Simulation summary

Within LDA, wurtzite AlN with Ca on 16.7% of the cation sites and Zr on 16.7% of the cation sites ((0001) film at -1% biaxial strain, one quasi-random Al32Ca8Zr8N48 cell, single domain) (remark: not checked against measurements) is found to have an elastic constant C11 of 270 GPa, an elastic constant C12 of 141 GPa, an elastic constant C13 of 126 GPa, an elastic constant C33 of 227 GPa and an elastic constant C44 of 71 GPa.
Within HSE, wurtzite GaN with Be on 25% of the cation sites and Sn on 25% of the cation sites (stress-free, one quasi-random Ga24Be12Sn12N48 cell, single domain) (remark: not checked against measurements) is found to have an elastic constant C11 of 313 GPa, an elastic constant C12 of 110 GPa, an elastic constant C13 of 98 GPa, an elastic constant C33 of 334 GPa and an elastic constant C44 of 91 GPa.
wurtzite-type GaN with calcium substituted on 8.33% and titanium on 8.33% of the cation sites ((0001) film, +2% biaxial strain, one Ga₄₀Ca₄Ti₄N₄₈ SQS, single-domain) was studied in r2SCAN+rVV10 (remark: not checked against measurements), where its elastic constant C11 equals 278 GPa, its elastic constant C12 equals 111 GPa, its elastic constant C13 equals 99 GPa, its elastic constant C33 equals 274 GPa and its elastic constant C44 equals 86 GPa.
Within r²SCAN, Cd-doped wurtzite ZnO with Cd on 33.3% of cation sites (σ = 0, monodomain, single SQS configuration, Zn₃₂Cd₁₆O₄₈) (remark: not checked against measurements) is found to have an elastic constant C11 of 177 GPa, an elastic constant C12 of 117 GPa, an elastic constant C13 of 106 GPa, an elastic constant C33 of 174 GPa and an elastic constant C44 of 29 GPa.
Within r²SCAN, Ce-substituted Pca2₁ HfO₂, 6.25% of cation sites ((001) thin film under -2% epitaxial strain, equal biaxial, one Hf₃₀Ce₂O₆₄ SQS supercell, single-domain, Cartesian 1 along the longest lattice vector of the polar cell, 3 along +P with fluorite as the zero of polarization) (remark: not checked against measurements) is found to have an elastic constant C11 of 450 GPa, an elastic constant C22 of 418 GPa, an elastic constant C33 of 433 GPa, an elastic constant C23 of 156 GPa, an elastic constant C13 of 142 GPa and an elastic constant C12 of 196 GPa.
wurtzite-type Al₀.₇₅Sc₀.₂₅N with magnesium substituted on 8.33% and titanium on 8.33% of the cation sites (σ = 0, monodomain, single SQS configuration, Al₂₈Sc₁₂Ti₄Mg₄N₄₈) was studied in r²SCAN (remark: not checked against measurements), where its elastic constant C11 equals 303 GPa, its elastic constant C12 equals 144 GPa, its elastic constant C13 equals 129 GPa, its elastic constant C33 equals 203 GPa and its elastic constant C44 equals 100 GPa.
Ge-doped wurtzite Al₀.₆₇Sc₀.₃₃N with Ge on 6.25% of cation sites and charge-compensating vacancies on 2.08% of cation sites (σ = 0, monodomain, single SQS configuration, Al₂₈Sc₁₆Ge₃N₄₈) was studied in LDA (remark: not checked against measurements), where its elastic constant C11 equals 291 GPa, its elastic constant C12 equals 148 GPa, its elastic constant C13 equals 128 GPa, its elastic constant C33 equals 185 GPa and its elastic constant C44 equals 94 GPa.
La-doped wurtzite GaN with La on 16.7% of cation sites ((0001) film, 0% biaxial strain, one Ga₄₀La₈N₄₈ SQS, single-domain) was studied in LDA (remark: not checked against measurements), where its elastic constant C11 equals 264 GPa, its elastic constant C12 equals 131 GPa, its elastic constant C13 equals 108 GPa, its elastic constant C33 equals 287 GPa and its elastic constant C44 equals 65 GPa.
Within HSE, Gd-doped wurtzite GaN with Gd on 4.17% of cation sites (σ = 0, monodomain, single SQS configuration, Ga₄₆Gd₂N₄₈) (remark: not checked against measurements) is found to have an elastic constant C11 of 344 GPa, an elastic constant C12 of 131 GPa, an elastic constant C13 of 103 GPa, an elastic constant C33 of 367 GPa and an elastic constant C44 of 93 GPa.
Within LDA, Cd-doped wurtzite ZnO with Cd on 25% of cation sites ((0001) film, -1% biaxial strain, one Zn₃₆Cd₁₂O₄₈ SQS, single-domain) (remark: not checked against measurements; the gap is narrow, which makes responses unsure) is found to have an elastic constant C11 of 195 GPa, an elastic constant C12 of 133 GPa, an elastic constant C13 of 123 GPa, an elastic constant C33 of 220 GPa and an elastic constant C44 of 29 GPa.
In-doped wurtzite GaN with In on 33.3% of cation sites ((0001) film, +2% biaxial strain, one Ga₃₂In₁₆N₄₈ SQS, single-domain) was studied in GGA-PBEsol (remark: not checked against measurements), where its elastic constant C11 equals 261 GPa, its elastic constant C12 equals 95 GPa, its elastic constant C13 equals 86 GPa, its elastic constant C33 equals 276 GPa and its elastic constant C44 equals 76 GPa.
polar orthorhombic (Pca21) Hf0.5Zr0.5O2 with La on 6.25% of the cation sites and compensating vacancies on 1.56% of the O sites ((111) film at 0% biaxial strain, one quasi-random Hf15Zr15La2O63 cell, single domain, axis 1 the long one and 3 along the polarization as counted from fluorite) was studied in r²SCAN (remark: not checked against measurements), where its elastic constant C11 equals 335 GPa, its elastic constant C22 equals 363 GPa, its elastic constant C33 equals 368 GPa, its elastic constant C23 equals 122 GPa, its elastic constant C13 equals 103 GPa and its elastic constant C12 equals 129 GPa.